{"compound": "RbAgTe", "space_group": "P-6m2", "method": "PET-MAD-S 1.6 (machine-learned potential)", "bulk modulus [GPa]": 27}
{"compound": "NaAg₃TiS₄", "space_group": "#215", "method": "PBEsol", "bulk modulus [GPa]": 41}
{"compound": "LiCd₂AlSe₄", "space_group": "#82", "method": "PBEsol", "bulk modulus [GPa]": 45}
{"compound": "Ca₃MgCu₂", "space_group": "#123", "method": "HSE06", "bulk modulus [GPa]": 29}
{"compound": "Mn₃Si", "space_group": "#194", "method": "SevenNet-0 (machine-learned potential)", "remark": "not the ground state", "bulk modulus [GPa]": 143}
{"compound": "Ta₃WCo₂", "space_group": "#42", "method": "PBEsol", "bulk modulus [GPa]": 260}
{"compound": "KIrSe2", "space_group": "P-3m1", "method": "PBEsol", "bulk modulus [GPa]": 63}
{"compound": "Li₂InBiCl₆", "space_group": "#148", "method": "PBEsol", "bulk modulus [GPa]": 17}
{"compound": "ordered Mg₀.₆Zn₀.₄Se", "space_group": "#166", "method": "MACE-MPA-0 (machine-learned potential)", "bulk modulus [GPa]": 66}
{"compound": "Ti₂TaMo₃", "space_group": "#156", "method": "PBEsol", "bulk modulus [GPa]": 205}
{"compound": "AuGaSnS4", "space_group": "I-4", "method": "PET-OMAD-S (machine-learned potential)", "bulk modulus [GPa]": 36}
{"compound": "Sr₂ScAg₃", "space_group": "#123", "method": "HSE06", "bulk modulus [GPa]": 38}